DFT results

Compound  Symmetry  Case  Theory  E_f [eV/atom]  experiment
YbNi₂H₆  C2/m  -  r2SCAN meta-GGA  -0.3  -
Hg  Im-3m  -  r2SCAN meta-GGA  0.0  -
bismuth triiodide  P3̄1m  -  r2SCAN+rVV10  -0.5  BiI3 (trigonal, D0_5 type, R-3): formation enthalpy = -150.6 kJ/mol (298.15 K)
LiLu₂TaO₆  R3  -  r2SCANh  -3.4  -
calcium manganese pyrophosphate  P1̄  -  r2SCAN+U  -2.8  -
Tl₂AgAuS₂  C2/c  -  r2SCAN meta-GGA  -0.3  -
Ba₂Sb  I4/mmm  -  DFT (PBE)  -0.8  -
Li₂Ga₂O(BO₃)₂  P2₁/m  -  HSE06 hybrid DFT  -2.2  -
SnSe  Cmc21  -  r2SCAN+rVV10  -0.5  SnSe (Pnma): formation enthalpy = -88.6 kJ/mol, or -0.459 eV/atom
PbTiB₂O₆  Pmn2₁  -  DFT (PBE)  -2.3  -
HfRe₂  P6₃/mmc  -  r2SCAN meta-GGA  -0.4  -
ThMo2Si2C  P4/mmm  -  r2SCAN meta-GGA  -0.5  -
Nd₂MgSiO₆  Fm3̄m  spin-unpolarized  DFT (PBE)  -3.0  -
Li₂CoSi₂N₅  Cmc2₁  -  r2SCAN meta-GGA  -0.7  -
NaBeP  P4/nmm  -  r2SCAN+rVV10  -0.6  -
Cu₄FeGe₂S₇  C2  -  r2SCAN meta-GGA  -0.4  -